Relaxed structures from a DFT study of the reaction Al-O + HCl → Al-Cl + H-O of one molecule with one Al-O bond in amorphous Zr2Al2O7

They can include metastable forms, forms that only their symmetry keeps from distorting, and reference structures, such as a clean host or a free molecule. Many lattices were held, and may come from another functional. Learned potentials proposed many of the starting structures, and made any amorphous part.

A cell of the film after the reaction (20 Al, 1 Cl, 1 H, 70 O and 20 Zr atoms), relaxed in r2SCAN+rVV10:
112
Lattice="10.7148 -0.112 -0.1172 -0.1106 10.9551 0.1812 -0.1167 0.1838 10.5795" pbc="T T T"
O 9.457 2.422 0.084
O 4.934 0.823 0.166
O 7.819 10.631 0.19
O 8.902 7.414 0.31
Zr 9.896 0.317 0.409
O 1.424 7.598 0.512
O 6.978 5.436 0.633
O 9.494 5.033 0.86
Zr 3.02 0.312 1.013
O 3.653 9.051 1.018
O 2.758 5.227 1.293
H 9.426 8.554 1.28
O 0.863 3.248 1.367
Al 5.386 5.096 1.387
O 7.585 3.016 1.613
Al 8.303 6.226 1.637
O 0.927 10.81 1.642
O 4.775 6.693 1.675
Zr 5.555 8.549 1.87
O 9.505 9.394 1.853
Zr 9.632 3.305 2.142
Zr 2.774 7.12 2.188
O 9.793 1.16 2.282
O 3.251 2.308 2.364
O 7.41 7.572 2.545
Zr 2.17 3.956 2.823
Cl 10.476 6.975 2.786
Al 0.472 9.519 2.766
O 5.295 4.249 2.904
O 6.495 9.939 2.948
O 8.173 5.052 3.143
O 3.266 10.898 3.205
O 1.905 8.705 3.294
Zr 6.802 3.205 3.498
O 5.725 1.465 3.582
O 0.215 4.34 3.556
O 4.318 8.127 3.669
Zr 8.358 9.004 3.7
Al 3.938 1.464 3.752
O 2.49 5.868 3.815
Al 9.572 0.921 4.004
O 8.985 2.648 4.09
O 10.423 10.049 4.155
Al 3.157 9.492 4.274
Al 6.23 10.884 4.473
O 8.074 10.94 4.576
O 1.921 2.948 4.744
Al 8.198 5.92 4.653
O 8.916 7.498 4.988
O 4.646 10.081 5.12
O 6.51 6.124 5.188
O 6.992 8.969 5.279
Zr 0.022 3.595 5.405
O 10.589 1.134 5.492
O 3.815 1.539 5.525
Zr 5.329 7.811 5.506
O 6.858 3.428 5.609
Al 2.338 6.059 5.598
O 9.364 5.217 5.809
O 3.86 4.839 5.92
O 2.117 9.836 5.857
Al 0.418 10.47 5.936
O 6.425 0.635 6.035
O 1.043 7.336 6.125
O 3.427 7.447 6.173
Al 10.049 7.3 6.339
O 1.347 4.768 6.369
Zr 2.892 3.137 6.642
Zr 5.715 4.832 6.683
O 9.868 9.174 6.743
Zr 7.53 9.948 7.043
Zr 4.399 10.983 7.046
O 9.309 2.989 7.066
Al 2.225 8.409 7.07
O 5.529 9.148 7.127
Zr 7.209 2.191 7.281
Al 10.284 1.445 7.404
O 8.673 0.633 7.529
O 5.191 2.967 7.515
Al 9.081 4.844 7.539
O 5.583 6.626 7.565
O 1.122 2.552 7.695
O 0.682 10.987 7.728
O 9.642 6.624 7.947
O 3.371 1.333 8.024
O 7.38 4.474 8.069
O 3.455 9.239 8.294
O 6.087 0.239 8.35
O 7.529 8.628 8.484
Al -0.088 9.594 8.493
O 3.187 4.174 8.592
O 1.134 8.333 8.604
Al 1.8 0.989 8.814
Zr 5.221 8.084 8.835
O 9.66 4.532 9.174
O 0.044 1.361 9.424
O 6.734 2.405 9.521
Zr 4.372 2.731 9.464
O 3.546 7.115 9.653
O 1.252 5.343 9.773
O 9.692 9.69 9.777
Zr 10.49 6.585 9.912
Al 6.402 0.702 10.027
Zr 0.522 3.396 9.969
Al 3.054 5.409 9.998
Al 2.454 8.748 9.977
O 2.038 10.528 10.02
Al 7.991 9.043 10.131
O 2.394 2.135 10.217
Zr 7.838 4.061 10.233
O 4.608 4.438 10.56
O 6.189 8.724 10.563

A cell of the film with the gas or its products, at a minimum along the reaction's path (20 Al, 1 Cl, 1 H, 70 O and 20 Zr atoms), relaxed in r2SCAN+rVV10:
112
Lattice="10.7148 -0.112 -0.1172 -0.1106 10.9551 0.1812 -0.1167 0.1838 10.5795" pbc="T T T"
O 9.45 2.423 0.02
O 4.956 0.835 0.1
O 7.819 10.616 0.145
O 8.905 7.269 0.164
Zr 9.883 0.304 0.388
O 1.439 7.6 0.407
O 6.902 5.391 0.54
O 9.456 4.997 0.818
Zr 3.057 0.338 0.937
O 3.659 9.046 0.95
O 2.763 5.253 1.234
O 0.864 3.293 1.308
Al 5.32 5.071 1.328
Al 8.204 6.191 1.493
O 7.579 3.005 1.561
O 4.771 6.689 1.631
O 0.968 10.951 1.552
Zr 5.548 8.535 1.796
O 9.539 9.495 1.896
Zr 9.629 3.319 2.095
Zr 2.771 7.156 2.094
O 9.831 1.221 2.244
O 3.249 2.33 2.297
O 7.416 7.568 2.426
Cl -0.066 6.949 2.686
Al 0.475 9.746 2.714
Zr 2.166 3.974 2.76
O 5.275 4.25 2.857
O 6.454 9.924 2.907
O 8.163 5.082 3.054
O 3.272 10.916 3.141
O 1.835 8.765 3.201
Zr 6.802 3.218 3.433
O 5.712 1.486 3.515
O 0.212 4.365 3.516
Zr 8.355 9.075 3.51
O 4.274 8.137 3.602
Al 3.927 1.489 3.687
O 2.468 5.905 3.748
H 0.304 6.882 3.928
Al 9.586 0.948 3.965
O 8.982 2.678 4.052
O 10.489 10.18 4.147
Al 3.144 9.503 4.194
O 8.167 0.022 4.266
Al 6.228 10.922 4.406
Al 8.192 5.965 4.552
O 1.917 2.955 4.683
O 9.071 7.504 4.72
O 6.523 6.16 5.115
O 4.667 10.066 5.052
O 7.091 8.918 5.261
Zr 0.015 3.61 5.365
Zr 5.356 7.862 5.436
O 10.579 1.194 5.48
O 3.811 1.531 5.459
O 6.857 3.449 5.544
Al 2.39 6.044 5.537
O 9.333 5.244 5.724
O 3.87 4.829 5.824
O 2.142 9.851 5.802
Al 0.452 10.533 5.904
O 6.435 0.639 5.968
O 1.04 7.351 5.963
O 3.446 7.433 6.128
Al 10.047 7.347 6.223
O 1.356 4.79 6.308
Zr 2.893 3.138 6.579
Zr 5.719 4.852 6.609
O 9.87 9.19 6.669
O 9.307 3.023 7.02
Al 2.236 8.411 6.982
Zr 7.544 9.945 7.002
Zr 4.404 10.986 6.982
O 5.546 9.161 7.073
Zr 7.208 2.204 7.209
Al 10.278 1.474 7.372
O 5.195 2.971 7.433
O 8.673 0.653 7.476
Al 9.063 4.874 7.463
O 5.62 6.645 7.497
O 1.122 2.576 7.656
O 0.69 10.999 7.679
O 9.638 6.651 7.818
O 3.365 1.339 7.954
O 7.369 4.485 8.003
O 3.464 9.234 8.228
O 6.072 0.254 8.287
Al -0.09 9.601 8.428
O 3.219 4.197 8.489
O 1.134 8.327 8.499
O 7.552 8.673 8.476
Al 1.799 1.003 8.767
Zr 5.254 8.088 8.78
O 9.652 4.575 9.104
O 0.042 1.36 9.376
O 6.742 2.407 9.447
Zr 4.38 2.732 9.379
O 3.569 7.112 9.586
O 1.252 5.334 9.697
O 9.738 9.658 9.746
Zr 10.488 6.622 9.775
Zr 0.503 3.405 9.915
Al 3.046 5.41 9.915
Al 2.469 8.754 9.887
Al 6.421 0.701 9.957
O 2.064 10.535 9.955
O 2.406 2.157 10.147
Zr 7.845 4.052 10.163
Al 8.07 9.003 10.16
O 4.555 4.411 10.507
O 6.219 8.688 10.523

A cell of the film with the gas or its products, at a minimum along the reaction's path (20 Al, 1 Cl, 1 H, 70 O and 20 Zr atoms), relaxed in r2SCAN+rVV10:
112
Lattice="10.7148 -0.112 -0.1172 -0.1106 10.9551 0.1812 -0.1167 0.1838 10.5795" pbc="T T T"
O 9.464 2.451 0.044
O 4.937 0.863 0.082
O 8.852 7.266 0.077
Zr 9.878 0.316 0.392
O 1.466 7.613 0.415
O 6.945 5.403 0.585
O 9.493 5.006 0.836
Zr 3.039 0.327 0.923
O 3.665 9.075 0.926
O 2.789 5.251 1.221
Al 5.336 5.107 1.309
O 0.875 3.315 1.378
Al 8.284 6.242 1.518
O 0.958 10.878 1.544
O 7.603 3.009 1.583
O 4.768 6.716 1.61
Zr 5.566 8.565 1.785
O 9.453 9.594 1.867
Zr 9.616 3.323 2.098
Zr 2.775 7.18 2.091
O 9.871 1.248 2.239
O 3.298 2.34 2.297
O 7.391 7.577 2.425
Cl 10.423 7.082 2.559
Al 0.433 9.628 2.675
Zr 2.254 3.98 2.75
O 5.261 4.262 2.835
O 6.485 9.964 2.855
O 8.177 5.082 3.085
O 3.29 10.916 3.108
O 1.868 8.759 3.191
Zr 6.793 3.261 3.441
O 5.763 1.493 3.509
O 0.203 4.56 3.546
H 0.1 5.543 3.465
Zr 8.378 9.048 3.511
O 4.297 8.16 3.592
Al 3.987 1.462 3.66
O 2.459 5.921 3.725
Al 9.633 0.934 3.949
O 9.085 2.701 4.062
O 10.504 10.146 4.125
Al 3.144 9.521 4.185
O 8.206 0.028 4.264
Al 6.268 10.905 4.392
O 1.812 2.969 4.632
Al 8.192 5.96 4.591
O 8.973 7.519 4.858
O 4.654 10.121 5.031
O 6.505 6.158 5.108
O 7.021 9.003 5.186
O 3.803 1.589 5.42
Zr 5.35 7.867 5.415
O 10.561 1.161 5.495
O 6.87 3.466 5.54
Zr -0.014 3.589 5.481
Al 2.359 6.1 5.514
O 9.332 5.201 5.739
O 3.864 4.846 5.79
O 2.156 9.877 5.804
Al 0.453 10.523 5.896
O 6.444 0.659 5.953
O 1.062 7.386 6.024
O 3.452 7.465 6.106
Al 10.07 7.381 6.244
O 1.359 4.822 6.28
Zr 2.88 3.168 6.543
Zr 5.707 4.869 6.61
O 9.884 9.216 6.681
O 9.29 3.016 7.05
Al 2.252 8.434 6.996
O 5.549 9.188 7.048
Zr 7.554 9.965 6.962
Zr 4.398 11.014 6.954
Zr 7.198 2.211 7.218
Al 10.266 1.456 7.39
O 5.196 2.987 7.42
O 8.658 0.652 7.494
Al 9.052 4.908 7.489
O 5.615 6.665 7.485
O 1.085 2.614 7.557
O 0.699 11.012 7.685
O 9.657 6.663 7.828
O 3.345 1.379 7.922
O 7.361 4.515 8.012
O 3.477 9.263 8.221
O 6.04 0.31 8.268
O 7.547 8.709 8.444
Al -0.072 9.617 8.438
O 3.216 4.217 8.464
O 1.151 8.35 8.521
Al 1.799 1.024 8.754
Zr 5.261 8.12 8.761
O 9.649 4.588 9.118
O 0.052 1.406 9.362
Zr 4.378 2.753 9.361
O 6.741 2.437 9.454
O 3.577 7.133 9.561
O 1.254 5.344 9.71
Zr 10.487 6.655 9.812
O 9.75 9.667 9.751
Al 6.404 0.726 9.944
Al 3.055 5.433 9.893
Al 2.485 8.773 9.886
O 2.068 10.557 9.936
Zr 0.506 3.433 9.965
O 2.388 2.189 10.135
Al 8.064 9.034 10.13
Zr 7.845 4.085 10.172
O 4.584 4.446 10.473
O 6.215 8.733 10.5
O 7.707 10.84 10.663

A cell of the film after the reaction (20 Al, 1 Cl, 1 H, 70 O and 20 Zr atoms), relaxed in r2SCAN+rVV10:
112
Lattice="10.7148 -0.112 -0.1172 -0.1106 10.9551 0.1812 -0.1167 0.1838 10.5795" pbc="T T T"
O 9.454 2.424 0.021
O 4.924 0.8 0.1
O 8.82 7.259 0.094
Zr 9.881 0.302 0.395
O 1.443 7.579 0.421
O 6.935 5.376 0.563
O 9.486 5.009 0.804
Zr 3.006 0.312 0.943
O 3.59 9.008 1.009
O 2.764 5.224 1.221
O 0.877 3.295 1.296
Al 5.353 5.051 1.323
Al 8.259 6.216 1.513
O 7.593 2.98 1.562
O 4.772 6.662 1.62
O 0.956 10.702 1.559
Zr 5.537 8.531 1.806
O 9.355 9.592 1.858
Zr 2.789 7.077 2.045
Zr 9.639 3.329 2.089
O 9.961 1.243 2.238
O 3.216 2.279 2.3
O 7.356 7.545 2.431
Cl 10.436 7.063 2.565
Al 0.312 9.51 2.656
Zr 2.155 3.949 2.769
O 5.273 4.213 2.843
O 6.431 9.93 2.877
O 8.165 5.06 3.054
O 3.218 10.867 3.147
Zr 6.805 3.187 3.429
O 5.706 1.457 3.507
O 0.213 4.386 3.501
O 1.771 8.652 3.456
Zr 8.328 9.022 3.522
O 4.264 8.138 3.614
Al 3.926 1.445 3.68
O 2.46 5.905 3.726
Al 9.61 0.921 3.925
O 8.992 2.657 4.034
O 10.46 10.067 4.124
O 8.182 0.017 4.219
H 1.361 8.104 4.19
Al 3.197 9.523 4.257
Al 6.251 10.896 4.404
Al 8.194 5.934 4.558
O 1.906 2.967 4.681
O 8.949 7.503 4.841
O 6.509 6.138 5.107
O 4.674 10.096 5.065
O 7.017 8.987 5.215
Zr 0 3.613 5.346
O 10.587 1.154 5.444
Zr 5.357 7.83 5.449
O 3.803 1.535 5.452
O 6.856 3.435 5.538
Al 2.376 6.037 5.519
O 9.337 5.209 5.72
O 3.86 4.833 5.821
O 2.151 9.865 5.819
O 1.045 7.417 5.893
Al 0.431 10.5 5.885
O 6.456 0.64 5.959
O 3.43 7.437 6.115
Al 10.05 7.332 6.218
O 1.339 4.808 6.304
Zr 2.884 3.137 6.575
Zr 5.716 4.833 6.605
O 9.863 9.181 6.679
O 9.307 3.001 7.012
Al 2.25 8.424 6.999
Zr 7.554 9.94 6.992
Zr 4.42 11.003 6.986
O 5.548 9.159 7.07
Zr 7.211 2.195 7.212
Al 10.282 1.454 7.354
O 5.187 2.962 7.429
O 8.676 0.639 7.468
Al 9.07 4.861 7.46
O 5.604 6.641 7.477
O 1.115 2.568 7.635
O 0.682 10.988 7.67
O 9.672 6.627 7.819
O 3.358 1.339 7.95
O 7.37 4.475 7.993
O 3.484 9.229 8.238
O 6.067 0.282 8.272
Al -0.085 9.587 8.431
O 3.207 4.18 8.488
O 1.153 8.326 8.491
O 7.531 8.682 8.474
Al 1.794 0.991 8.756
Zr 5.26 8.089 8.777
O 9.642 4.558 9.102
O 0.047 1.349 9.372
Zr 4.373 2.717 9.384
O 6.708 2.414 9.461
O 3.572 7.106 9.592
O 1.247 5.33 9.697
Zr 10.441 6.594 9.83
O 9.749 9.632 9.752
Zr 0.503 3.401 9.905
Al 3.044 5.399 9.895
Al 2.46 8.737 9.892
O 2.074 10.524 9.94
Al 6.395 0.698 9.955
O 2.39 2.137 10.152
Zr 7.84 4.045 10.165
Al 8.058 9.032 10.156
O 4.563 4.41 10.495
O 6.178 8.768 10.518
O 7.72 10.845 10.65

A cell of the film after the reaction (20 Al, 1 Cl, 1 H, 70 O and 20 Zr atoms), relaxed in r2SCAN+rVV10:
112
Lattice="10.7148 -0.112 -0.1172 -0.1106 10.9551 0.1812 -0.1167 0.1838 10.5795" pbc="T T T"
O 4.92 0.793 0.116
O 9.422 2.421 0.06
O 8.866 7.218 0.142
O 7.821 10.603 0.096
Zr 9.878 0.237 0.42
O 1.437 7.584 0.477
O 7.022 5.334 0.614
Zr 3.007 0.292 0.969
O 9.768 5.12 1.018
O 3.656 9.03 0.954
O 2.72 5.207 1.244
O 0.851 3.216 1.325
Al 5.388 5.064 1.346
O 7.593 2.975 1.597
Al 8.269 6.24 1.584
O 4.767 6.657 1.62
O 0.938 10.787 1.584
H 10.391 5.397 1.729
Zr 5.536 8.532 1.818
O 9.422 9.536 1.893
Zr 9.615 3.174 2.149
Zr 2.772 7.11 2.146
O 9.877 1.16 2.283
O 3.249 2.297 2.339
O 7.357 7.535 2.472
Al 0.409 9.522 2.708
Zr 2.158 3.929 2.788
Cl 10.431 7.088 2.818
O 5.287 4.221 2.864
O 6.477 9.935 2.861
O 8.171 5.052 3.097
O 3.284 10.878 3.145
O 1.886 8.715 3.218
O 5.74 1.438 3.544
Zr 6.786 3.187 3.485
O 0.177 4.339 3.501
O 4.296 8.104 3.619
Zr 8.361 8.993 3.552
Al 3.957 1.433 3.703
O 2.457 5.855 3.767
Al 9.613 0.858 3.998
O 8.973 2.595 4.08
Al 3.138 9.478 4.217
O 10.493 10.091 4.158
Al 6.244 10.834 4.424
O 8.084 10.908 4.499
Al 8.177 5.91 4.621
O 1.875 2.948 4.71
O 8.879 7.494 4.963
O 6.481 6.091 5.142
O 4.629 10.066 5.068
O 6.953 8.98 5.189
Zr -0.019 3.6 5.382
O 10.585 1.152 5.503
O 3.794 1.529 5.469
Zr 5.327 7.795 5.45
O 6.843 3.401 5.575
Al 2.325 6.042 5.555
O 9.298 5.144 5.768
O 2.145 9.828 5.839
O 3.837 4.807 5.866
Al 0.454 10.488 5.921
O 6.424 0.604 5.981
O 1.043 7.341 6.066
O 3.43 7.412 6.139
O 1.32 4.767 6.333
Al 10.05 7.348 6.271
Zr 2.864 3.116 6.598
Zr 5.686 4.812 6.649
O 9.884 9.184 6.714
Al 2.236 8.385 7.03
Zr 7.535 9.908 6.986
Zr 4.38 10.954 6.986
O 9.308 2.994 7.118
O 5.533 9.117 7.078
Zr 7.189 2.154 7.222
Al 10.27 1.44 7.4
O 8.661 0.611 7.478
O 5.174 2.935 7.466
Al 9.046 4.853 7.536
O 5.596 6.6 7.539
O 1.107 2.561 7.704
O 0.696 10.99 7.703
O 9.649 6.611 7.839
O 3.348 1.318 7.971
O 7.339 4.431 8.034
O 6.045 0.217 8.289
O 3.457 9.213 8.255
O 3.195 4.17 8.54
O 7.546 8.654 8.473
Al -0.073 9.605 8.465
O 1.127 8.307 8.565
Al 1.786 0.993 8.794
Zr 5.238 8.067 8.797
O 9.546 4.621 9.25
O 0.015 1.334 9.41
Zr 4.346 2.702 9.411
O 6.699 2.351 9.471
O 3.546 7.094 9.606
O 1.215 5.327 9.694
Zr 10.511 6.689 9.784
O 9.748 9.587 9.783
Zr 0.471 3.399 9.933
Al 2.472 8.737 9.941
Al 6.373 0.631 9.966
Al 3.029 5.393 9.95
O 2.039 10.512 9.968
O 2.381 2.132 10.181
Zr 7.76 3.941 10.175
Al 8.052 8.972 10.162
O 4.609 4.411 10.52
O 6.209 8.675 10.534

A cell of the film after the reaction (20 Al, 1 Cl, 1 H, 70 O and 20 Zr atoms), relaxed in r2SCAN+rVV10:
112
Lattice="10.7148 -0.112 -0.1172 -0.1106 10.9551 0.1812 -0.1167 0.1838 10.5795" pbc="T T T"
O 9.43 2.428 0.049
O 4.899 0.833 0.122
O 7.778 10.674 0.13
O 8.872 7.482 0.327
Zr 9.861 0.302 0.42
O 1.389 7.568 0.453
O 6.956 5.449 0.584
O 9.463 5.074 0.795
H 9.378 8.106 0.936
Zr 2.994 0.305 0.964
O 3.615 9.036 0.966
O 2.724 5.228 1.244
O 0.841 3.282 1.313
Al 5.367 5.086 1.351
O 7.566 3.031 1.569
Al 8.25 6.189 1.643
O 4.737 6.677 1.632
O 0.914 10.824 1.586
Zr 5.516 8.535 1.819
O 9.437 9.498 1.855
Zr 9.615 3.321 2.103
Zr 2.738 7.12 2.149
O 9.839 1.224 2.26
O 3.226 2.315 2.329
O 7.343 7.537 2.507
Cl 10.403 6.997 2.74
Al 0.399 9.553 2.711
Zr 2.141 3.957 2.781
O 5.291 4.242 2.868
O 6.456 9.94 2.86
O 8.152 5.043 3.119
O 3.245 10.894 3.148
O 1.845 8.719 3.223
O 5.709 1.445 3.534
Zr 6.786 3.179 3.467
O 0.186 4.358 3.516
O 4.265 8.126 3.617
Zr 8.346 9.012 3.571
Al 3.926 1.454 3.698
O 2.449 5.872 3.772
Al 9.572 0.916 3.966
O 8.959 2.652 4.054
O 10.433 10.089 4.139
Al 3.105 9.491 4.217
Al 6.212 10.849 4.414
O 8.055 10.942 4.483
Al 8.161 5.939 4.618
O 1.871 2.945 4.706
O 8.874 7.521 4.946
O 6.473 6.126 5.149
O 4.602 10.076 5.068
O 6.936 9.001 5.183
Zr -0.019 3.598 5.362
Zr 5.296 7.817 5.449
O 10.559 1.15 5.475
O 3.789 1.543 5.468
O 6.83 3.429 5.57
Al 2.305 6.054 5.558
O 9.329 5.229 5.77
O 2.095 9.833 5.819
O 3.826 4.827 5.864
Al 0.401 10.48 5.907
O 6.411 0.618 5.978
O 1.011 7.335 6.08
O 3.4 7.436 6.131
O 1.314 4.766 6.334
Al 10.015 7.305 6.287
Zr 2.855 3.13 6.591
Zr 5.676 4.83 6.641
O 9.837 9.173 6.71
O 9.272 2.987 7.028
Al 2.2 8.404 7.023
Zr 7.522 9.927 6.962
Zr 4.373 10.981 6.987
O 5.517 9.145 7.074
Zr 7.175 2.176 7.23
Al 10.249 1.442 7.371
O 8.64 0.619 7.477
O 5.167 2.953 7.456
Al 9.047 4.836 7.494
O 5.555 6.622 7.528
O 1.089 2.554 7.678
O 0.655 10.979 7.694
O 9.619 6.621 7.906
O 3.335 1.331 7.967
O 7.351 4.484 8.033
O 3.434 9.232 8.241
O 6.037 0.26 8.3
O 7.51 8.64 8.447
O 3.196 4.184 8.531
Al -0.12 9.587 8.463
O 1.108 8.323 8.561
Al 1.771 0.979 8.772
Zr 5.2 8.088 8.784
O 9.653 4.519 9.121
O 0.01 1.341 9.397
Zr 4.348 2.728 9.404
O 6.699 2.418 9.473
O 3.525 7.113 9.605
O 1.259 5.318 9.687
O 9.659 9.682 9.745
Zr 10.531 6.524 9.822
Zr 0.493 3.357 9.919
Al 2.432 8.739 9.932
Al 6.356 0.72 9.975
Al 3.056 5.403 9.956
O 2.018 10.517 9.971
Al 7.938 9.132 10.082
O 2.368 2.134 10.167
Zr 7.817 4.056 10.186
O 4.589 4.428 10.526
O 6.164 8.74 10.516

A cell of the film after the reaction (20 Al, 1 Cl, 1 H, 70 O and 20 Zr atoms), relaxed in r2SCAN+rVV10:
112
Lattice="10.7148 -0.112 -0.1172 -0.1106 10.9551 0.1812 -0.1167 0.1838 10.5795" pbc="T T T"
O 4.91 0.724 0.202
O 9.491 2.5 0.183
O 7.822 10.615 0.272
Zr 9.874 0.342 0.44
O 8.78 7.337 0.393
O 1.365 7.62 0.574
O 6.913 5.336 0.709
Zr 3.011 0.404 1.025
O 3.614 9.076 1.048
O 9.531 5.146 1.114
O 2.922 5.3 1.204
Al 5.218 5.139 1.309
O 1.009 0.013 1.386
O 0.85 3.432 1.467
Al 8.107 6.222 1.706
O 4.866 6.798 1.676
O 7.666 3.067 1.842
Zr 5.53 8.662 1.816
O 9.558 9.409 1.951
O 3.275 2.308 2.146
Zr 2.843 7.215 2.095
O 9.739 1.217 2.325
Zr 9.67 3.397 2.335
O 7.336 7.611 2.623
Zr 2.342 4.027 2.739
Al 0.47 9.752 2.738
O 5.042 4.261 2.807
O 3.089 0.06 3.115
O 6.453 9.946 3.086
O 1.711 8.649 3.23
O 8.042 5.19 3.324
O 5.525 1.65 3.598
Zr 6.631 3.454 3.557
O 4.16 8.268 3.551
Zr 8.41 9.102 3.567
O 2.709 5.913 3.713
Al 3.632 1.631 3.819
O 0.332 4.776 3.788
Al 9.598 0.928 4.06
Al 6.235 0.179 4.239
O 9.288 2.718 4.225
Al 3.028 9.539 4.213
O 10.516 10.198 4.175
O 2.162 2.764 4.44
O 9.476 7.256 4.36
O 8.039 10.934 4.615
Al 7.862 6.376 4.711
O 6.034 6.181 4.861
Al 0.075 6.253 4.961
O 4.649 10.096 5.041
Zr 5.347 8 5.233
O 7.437 8.394 5.345
Al 2.83 5.896 5.507
O 10.612 1.097 5.562
O 3.803 1.41 5.614
O 6.852 3.259 5.624
Zr 0.25 3.422 5.6
O 4.175 4.665 5.803
O 1.362 7.114 5.81
O 2.139 9.725 5.842
O 6.414 0.557 6.026
Al 0.522 10.524 5.951
O 10.131 5.041 6.065
H 9.776 8.435 6.091
O 1.814 4.606 6.166
O 7.864 5.708 6.346
O 3.724 7.317 6.271
O 9.861 9.296 6.56
Zr 3.134 3.098 6.686
Zr 5.98 4.954 6.724
Zr 7.563 9.892 6.934
Al 2.306 8.241 6.953
O 5.644 9.055 6.988
O 9.28 2.886 7.095
Zr 4.405 10.906 7.08
Zr 7.175 2.124 7.33
Al 8.967 4.707 7.392
O 8.649 0.535 7.544
Al 10.248 1.367 7.453
O 1.127 2.513 7.502
O 5.204 2.984 7.589
O 0.645 10.905 7.774
O 3.388 1.294 8.085
O 5.684 6.346 8.119
Cl 9.535 7.087 8.101
O 7.39 4.153 8.206
O 3.581 9.249 8.232
O 6.037 0.274 8.356
O 1.311 8.356 8.461
Al -0.1 9.405 8.462
O 3.129 4.117 8.58
O 7.5 8.821 8.565
Al 1.779 0.962 8.811
Zr 5.316 8.08 8.8
O 9.591 4.632 9.184
O 0.013 1.435 9.4
Zr 4.393 2.701 9.493
O 6.693 2.333 9.718
O 3.524 7.183 9.683
O 1.236 5.355 9.826
O 9.76 9.675 9.795
Al 3.06 5.436 9.879
Al 2.489 8.774 9.879
Zr 0.509 3.453 10.02
O 2.071 10.53 10.025
Al 6.373 0.61 10.054
O 2.326 2.159 10.203
Al 8.083 9.048 10.236
Zr 7.818 3.992 10.286
Zr 10.432 6.55 10.312
O 4.613 4.46 10.447
O 6.181 8.79 10.577

A cell of the film after the gas was taken out (20 Al, 70 O and 20 Zr atoms), relaxed in r2SCAN+rVV10:
110
Lattice="10.7148 -0.112 -0.1172 -0.1106 10.9551 0.1812 -0.1167 0.1838 10.5795" pbc="T T T"
O 9.618 2.753 -0.046
O 4.955 0.746 0.237
O 7.885 10.638 0.191
Zr 9.922 0.355 0.421
O 8.739 7.377 0.411
O 1.405 7.653 0.549
O 6.963 5.383 0.698
Zr 3.07 0.295 1.073
O 9.621 5.261 1.143
O 2.88 5.3 1.202
O 3.651 9.139 1.195
Al 5.29 5.151 1.293
O 0.945 3.378 1.446
O 4.853 6.8 1.624
O 0.929 10.942 1.552
Al 8.136 6.253 1.746
O 7.763 3.116 1.766
Zr 5.558 8.66 1.815
O 9.546 9.461 1.909
Zr 2.849 7.217 2.106
O 9.775 1.279 2.23
O 3.331 2.284 2.174
Zr 9.762 3.462 2.255
O 7.313 7.627 2.616
Zr 2.401 4.001 2.749
Al 0.46 9.735 2.718
O 5.139 4.246 2.772
O 6.433 9.972 3.067
O 3.07 0.054 3.168
O 1.687 8.625 3.223
O 8.021 5.209 3.338
Zr 6.725 3.421 3.518
O 5.554 1.647 3.63
O 4.151 8.243 3.585
Zr 8.421 9.126 3.563
O 2.77 5.878 3.712
O 0.37 4.786 3.764
Al 3.664 1.616 3.853
Al 9.622 0.965 3.999
O 10.476 10.218 4.13
O 9.319 2.752 4.151
O 9.445 7.264 4.187
Al 2.995 9.514 4.237
Al 6.258 0.166 4.261
O 8.16 0.034 4.354
O 2.219 2.783 4.486
Al 7.837 6.443 4.704
O 6.009 6.179 4.872
Al 0.03 6.309 4.876
O 4.631 10.074 5.081
Zr 5.309 7.993 5.266
O 7.387 8.418 5.279
Al 2.804 5.866 5.512
O 10.587 1.102 5.555
O 6.879 3.275 5.631
Zr 0.236 3.46 5.613
O 3.842 1.397 5.653
O 1.354 7.072 5.739
O 2.038 9.676 5.809
O 4.147 4.652 5.865
O 6.459 0.499 6.046
O 10.076 5.112 5.982
Al 0.384 10.443 5.951
O 1.792 4.59 6.241
O 3.689 7.284 6.298
O 7.843 5.893 6.401
O 9.761 9.312 6.642
Zr 3.127 3.049 6.713
Zr 5.985 4.956 6.702
Al 2.221 8.205 6.908
Zr 7.69 9.804 6.941
O 5.671 9.025 7.049
O 9.38 2.977 7.148
Zr 4.436 10.872 7.107
Zr 7.179 2.109 7.346
Al 8.932 4.828 7.326
Al 10.28 1.386 7.456
O 1.157 2.487 7.524
O 8.654 0.586 7.573
O 5.154 3.044 7.649
O 0.708 10.901 7.758
O 3.419 1.268 8.12
O 7.414 4.107 8.134
O 5.632 6.265 8.182
O 3.46 9.177 8.159
O 6.029 0.323 8.383
O 1.097 8.21 8.418
Al -0.156 9.464 8.36
O 7.622 8.649 8.523
Al 1.826 0.847 8.821
O 2.905 4.008 8.789
Zr 5.273 8.021 8.798
O 9.322 5.406 8.995
O 0.078 1.377 9.415
Zr 4.414 2.687 9.557
O 6.719 2.386 9.735
O 3.464 7.178 9.662
O 1.123 5.387 9.843
Al 2.36 8.678 9.784
O 9.799 9.529 9.772
Al 3.007 5.454 9.937
Zr 0.831 3.396 9.959
O 2.11 10.427 10.034
Al 6.412 0.651 10.067
Zr 7.866 4.113 10.202
Al 8.068 9.051 10.199
O 2.38 2.026 10.261
Zr 10.359 6.677 10.27
O 4.62 4.505 10.43
O 6.155 8.863 10.518
